Simulation summary

RPBE run on Ga₄AlP₅ [I4̄m2], (100) facet, 7.8 Å thick finished: electron affinity = 3.86 eV